According to PET-MAD-S 1.6+D3(BJ) (machine-learned potential), Ga4AlAsPSb3 (P1, No. 1) has a total energy with respect to the P1 configuration with 80% unlike-atom pairs of 4.153 meV atom⁻¹.